Calculated properties

Formula, Symmetry, Case, Theory, Remark, Result
diffusion of the Si vacancy along the coincidence interface of Si-terminated CoSi2(111) with N-terminated wurtzite AlN(000-1), -, "coincidence-site match of 9:13 surface cells, θ = 13.9°, AlN strain 0.7%, 0.7%", r2SCAN, this method missed its lab check; an idealized interface, "activation energy for migration along [1̄01] 1.90 eV; activation energy for migration along [12̄1] 1.90 eV; minimum migration barrier over directions, relative to the bulk value -0.01 eV; migration barrier in the easiest direction minus the bulk's, plus the segregation energy -1.99 eV"
clean Ru(0001), -, "band of the bend of CH bonded to two C and Ru (the 5th highest in wavenumber of 6 such; 7 modes per cell) at the reacting site after the step RuCp2 → C10H9Ru* + H* (RuCp2 dissociates at a C-H bond of a ring), supercell cross-section 1.0 nm²", rev-vdW-DF2, not checked against measurements; the product may have lower forms, out-of-plane IR intensity per cell 5.1 km/mol
Si dangling bond (backed by two Si and one O) with added NH2 near the interface of SiO2 on Si0.75Ge0.25(001) strained to Si, -, "Si₀.₇₅Ge₀.₂₅ side of interface 2, d = 0.8 Å", HISS, "one site in one model; the site was built around H, so may be tight; a lower structure may be missing; its depth differs with its charge; not checked against measurements", "binding energy of NH₂ at the defect relative to a free NH₂ radical (positive if bound), same charge 0 before and after 3.10 eV; binding energy (positive if bound) relative to a free NH₂ radical, Fermi level at the VBM of Si₀.₇₅Ge₀.₂₅ 2.67 eV; energy to remove the bound NH₂ as a free radical, with EF at mid-gap of Si₀.₇₅Ge₀.₂₅ 3.10 eV; binding energy of NH₂ (positive for bound) referenced to the free NH₂ radical, EF at the conduction-band minimum of Si₀.₇₅Ge₀.₂₅ 3.10 eV"
O vacancy in the interfacial region between Al₂O₃ and the In-terminated InAs(001) substrate, -, "1.1 Å into the amorphous Al2O3 from interface 2, the lower cation-terminated (001) face of InAs against Al2O3, at a site bonded to 2 Al + 1 In", TASK, one site in one model; one charge is only metastable; not converged with the cell's size; a lower structure may be missing; the same calculation in HSE06 missed its lab check, "trap energy ET − EV for the +2/+1 transition, with respect to the InAs valence band 1.05 eV; trap energy ET − EV for the +2/0 transition, with respect to the InAs valence band 0.74 eV"
one Pb adatom on free-standing monolayer h-BN with a four-atom hole (one N and its three neighbours) whose 6 rim atoms each carry one H, -, -, HSE06+rVV10 on r2SCAN+rVV10 geometries, not checked against measurements; assumes that the spin changes freely, "permeation barrier across the sheet, referenced to the landing site 1.94 eV"
α-cristobalite SiO2(101) with 4.9 single silanols per nm², -, "etch step (*O)3SiBr + HCl(g) → (*O)2SiBrCl + *OH (HCl breaking the Si-O back bond), 1.63 nm² cell", RPBE//r2SCAN+rVV10, r2SCAN+rVV10 missed its lab check on barriers, activation barrier relative to the adsorbed reactants 1.89 eV
pre-reactive complex in the gas-phase reaction of RhCl(PF₃)₂ with (CH₃)₃CNH₂ forming Rh((CH₃)₃CNH)(PF₃)₂ and HCl, -, spin singlet, ωB97X-D3(BJ), -, d(H–Cl) for the bond formed by the reaction 2.55 Å; H–Cl Mayer BO (bond made in the reaction) 0.04
a-In–Ga–Zn–O with cation ratio In:Ga:Zn = 2:1:3, -, "In atom (bonded to 6 O; to 5 O without the defect; 3.92 Å from the defect) at interstitial H (charge -1; as H on metal; nearest metals Zn at 1.5 Å, Zn at 1.8 Å, Zn at 1.9 Å, Zn at 2.9 Å and Zn at 3.4 Å)", HSE06 on r2SCAN geometries, "such values missed their lab check, which had only other elements; a learned potential made the glass; usually not the lowest form at this charge; includes a lasting rearrangement of the glass", ¹¹⁵In quadrupole coupling C_Q (eQV_zz/h) 321 MHz
Si, -, "Sn_{Si}–Au_{Si} center, charge 0, spin 1/2, about Cs symmetry, nucleus: Au with 3 Si at 2.36 to 2.40 Å and 1 Sn at 2.67 Å, part of the defect, 2.4 Å from the atom with the most spin", HSE06, -, atomic spin population (Voronoi partitioning) 0.174 electrons; s-orbital spin population in the atom's PAW sphere -0.002 electrons; p-orbital spin population in the atom's PAW sphere 0.084 electrons; atomic d spin population ρd (PAW sphere) 0.035 electrons
reactant complex of the gas-phase oxidative addition Pt(CH3)2(cod) + HF → PtH(CH3)2(cod)F, -, "singlet; cod: 1,5-cyclooctadiene", PBE0-D3(BJ)//ωB97X-D3(BJ), not checked against measurements, relative enthalpy at 298 K (vs. separated reactants) -31.9 kJ/mol
"HCl-modified AlN(0001) (6.0 HCl adsorbed per nm², top Al initially 75% OH-capped and 25% H₂O-capped)", -, 1.00 nm^2 surface supercell, r2SCAN+rVV10, "a rebuilt layer, which a real surface needn't reach; from a provisional projection; the polar slab has an unscreened field; the starting surface has a lower form", "baseline mean ICOHP per surviving Al–N back bond, prior to modification, surface Al that goes on to bond 1 added Cl -5.58 eV; post-modification mean ICOHP of surviving back bonds to N at surface Al bonded to 1 added Cl -5.54 eV"
a-Ga-Zn-O (cation ratio Ga:Zn = 1:1), -, "O atom (bonded to 2 Ga and 1 Zn; 3.03 Å from the defect) at an O vacancy with one H 2.5 Å away (charge -1; as H on metal; the missing O was bonded to 1 Ga and 2 Zn; the metals nearest to the vacant site are Ga at 1.6 Å, Zn at 1.7 Å, Zn at 2.2 Å, Ga at 2.9 Å and Ga at 3.3 Å)", r2SCAN, such values missed their lab check; a learned potential made the glass; metals trap two of the electrons, nuclear quadrupole coupling constant C_Q of ¹⁷O 5.25 MHz; η (EFG) 0.47
CoSi, #198, "B20 structure, shear on the (001) plane in the [100] direction, all other stress components relaxed to zero", PBEsol, -, true shear stress τ at γ = 1.4% 1.82 GPa; true shear stress τ at γ = 3.5% 4.53 GPa; true shear stress τ at γ = 7% 8.85 GPa; true shear stress τ at γ = 10.5% 12.8 GPa; true shear stress τ at γ = 14% 16.0 GPa; true shear stress τ at γ = 17.5% 17.8 GPa
a-In-Zn-O (cation ratio In:Zn = 1:5), -, "O atom (bonded to 2 In and 2 Zn; 3.62 Å from the defect) at an O vacancy holding one H (charge -1; as H on metal; the missing O was bonded to 1 In and 3 Zn; nearest metals Zn at 1.8 Å, Zn at 2.0 Å, Zn at 2.2 Å, In at 2.7 Å and Zn at 3.0 Å)", r2SCAN, "not checked against measurements; a learned potential made the glass; it may ionize in a larger cell; metals trap two of the electrons, and in HSE06 such forms are almost never as stable as charge +1; includes a lasting rearrangement of the glass; without the cell's charged background, about 0.2 eV higher per unit of positive charge; with the core hole its sign may differ", initial-state O 1s binding energy relative to the average for oxygen in the defect-free film 0.15 eV; initial-state ΔBE(O 1s) vs. the same atom without the defect 0.03 eV
the aqueous oxidation of the Si-Si bond of SiF3-SiH2BH3⁻ (a cluster model of boron-doped silicon) by HO2⁻, -, "3 further explicit waters, etchant at 1 mol/L, multistep oxidation", LC-ωPBE-D3(BJ)/SMD//B3LYP-D4, this method missed its lab check; continuum solvation is poor at so high a charge, ΔG‡ at 25 °C (maximum rise in G from the reactants or any prior minimum) 57.1 kJ/mol; log10 of the reaction rate per bond in 1/s from the Eyring equation at 25 °C with 1 M etchant 2.8
diamond (C), -, "N_{C}–Mg_{C} center, charge +1, spin 1, about C3v symmetry, nucleus: C with 4 C at 1.52 to 1.55 Å, 2.31 Å from the atom with the most spin, mean of 3 alike", PBEsol on HSE06 geometries, -, isotropic ¹³C hyperfine coupling constant 10.8 MHz; ¹³C anisotropic hyperfine parameter b (A∥ = a + 2b) 2.41 MHz; atomic spin population (Voronoi partitioning) 0.035 electrons
ZrB₂, #191, osmium hopping between interstitial positions, r2SCAN, not checked against measurements; may not be converged with the cell's size, "transition-state solution energy of Os, highest saddle, vs. elemental bulk Os 12.58 eV"
"tungsten-doped Ga₂O₃ in the α (R-3c) phase (W on 3.12% of Ga sites, 1.3×10²¹ W atoms per cm³)", -, "periodic charge-neutral dopants, lattice of the undoped crystal from r2SCAN, site point group 3, no spin-orbit coupling", HSE06 on r2SCAN geometries, not checked against measurements, "VBM shift upon doping, with host-core alignment -0.037 eV; valence-band-edge spectral weight after doping 96 %; W character of the VBM 0.1 %; Ev(minority spin) − Ev(majority spin) 0.015 eV; conduction-band shift ΔEc relative to the undoped crystal, aligned at the host cores 0.084 eV; unfolded weight at the conduction band edge Ec 98 %"
tetragonal SrTiO3, I4/mcm, "Tc on Ti's site, charge 0, spin 3/2, about C1 symmetry, nucleus: Tc with 6 O at 1.97 to 2.00 Å, part of the defect and with the most spin", HSE06, "transition-metal guests' couplings missed their lab check; some of the distortion may be the host's own; the orbital term is left out, and may be large", isotropic ⁹⁹Tc hyperfine coupling a -330 MHz; ⁹⁹Tc dipolar hyperfine constant b (A∥ = a + 2b) 0.25 MHz
Si–H bond scission in SiH(OH)₂-H by F⁻(aq), -, "with 3 extra explicit water molecules and 1 M etchant, via an associative route", r2SCAN-D4/SMD//B3LYP-D4, this method missed its lab check, ΔG‡ at 25 °C (maximum rise in G from the reactants or any prior minimum) 57.1 kJ/mol; log10 of the reaction rate per bond in 1/s from the Eyring equation at 25 °C with 1 M etchant 2.8
4H-SiC, -, "Mg_{Si}–Ge_{Si} center, Si(h) and Si(k) sites, total magnetization 3 μ_B (q = +1) and 2 μ_B (q = 0)", DD-r2SCAN, "the pair isn't bound at some charges; such barriers missed their lab check, and real ones can be far lower", "classical activation energy for hole capture at charge 0, from the CC diagram 0.03 eV; Marcus barrier height for hole trapping at the defect with charge 0 0.02 eV"
OsAl, Pm-3m, "free-standing 0.8 nm diameter [110] nanowire, 16 atoms per repeat, as Al8Os8", PBEsol on rescaled r2SCAN geometries, "partly reconstructed from the ideal cut; functionals differ widely on its moments; its moments gain little, and may vanish with more k-points", "electronic density of states at the Fermi energy, N(EF) 0.719 states/(eV atom)"
the reaction NiCl2* → NiCl* + Cl* on Si-terminated NiSi2(111) precovered with 8.7 Cl per nm², -, 1.15 nm² cell, harmonic transition-state theory on r2SCAN+rVV10//rev-vdW-DF2, "the same calculation in rev-vdW-DF2 missed its lab check on clean surfaces' barriers; the surface itself rearranges; the layer rearranges into a higher form than its reference, and a lower one may exist; the saddle has no imaginary mode on a rigid slab", "log10 kb (s⁻¹ per site, unit coverages) at 300 °C 4.0"
a-In-Zn-O (cation ratio In:Zn = 1:3), -, "H atom (neighbours Zn at 1.58 Å (which has 3 O), In at 1.95 Å (5 O); nearest O at 2.54 and 2.85 Å) at interstitial H (charge -1; as H on metal; nearest metals Zn at 1.6 Å, In at 1.9 Å, Zn at 2.4 Å, Zn at 3.1 Å and Zn at 3.4 Å)", HSE06 on r2SCAN geometries, "such values missed their lab check, which had only other elements; a learned potential made the glass; usually not the lowest form at this charge", ²H quadrupole coupling C_Q (eQV_zz/h) 0.090 MHz; η (EFG) 0.15